| Crystal | Space group | System | Method | Remark | Surface energy σ [J/m²] |
|---|---|---|---|---|---|
| LiAlSi | Cmmm | (021) surface | r2SCAN meta-GGA | perhaps lowered by a distortion | 0.2 |
| sodium gallium molybdenum oxide (NaGaMo₃O₈) | P6₃mc | (10-12) facet | r2SCAN+U | may be polar | 1.3 |
| MnB4 | P42/nmc | (100) surface | r2SCAN meta-GGA | perhaps lowered by a distortion | 0.9 |
| Zr8Re | C2/m | (310) surface | r2SCAN meta-GGA | - | 1.8 |
| (11-2)-oriented NaCu₂SiS₂F₃ surface | P2 | - | r2SCAN meta-GGA | - | 0.4 |
| lithium copper aluminum sulfide (LiCu₂AlS₄) | I-4 | (114) facet | r2SCAN meta-GGA | - | 0.5 |
| (100)-oriented ordered Hf₀.₅Ti₀.₅Nb₂O₄N₂ surface | C2/m | - | r2SCAN meta-GGA | - | 0.9 |
| yttrium zirconium oxide (Y₃ZrO₆) | R-3 | (11-20) facet | r2SCAN meta-GGA | - | 1.1 |
| AlZr3N2 | P63/mmc | (10-11) surface | r2SCAN meta-GGA | - | 1.8 |
| TlBaLaSi3O9 | Cc | (100) surface | r2SCAN meta-GGA | - | 0.7 |
| Sb2B3N3 | P321 | (01-13) surface | r2SCAN+rVV10 | - | 1.2 |
| InTaO3 | Fd-3m | (100) surface | r2SCAN meta-GGA | - | 0.9 |
| Sc3Ru3RhSn | R-3m | (10-10) surface | r2SCAN meta-GGA | - | 2.3 |
| (100)-oriented ordered Mg₀.₂₅Hg₀.₇₅Se surface | P-43m | - | r2SCAN+rVV10 | may be polar | 1.3 |
| (0001)-oriented Zn₃BeB₆O₁₃ surface | R3m | - | DFT (PBEsol) | may be polar | 1.2 |
| scandium tantalum boride (Sc₅Ta₂B₁₂) | R-3m | (0001) facet | r2SCAN meta-GGA | - | 1.1 |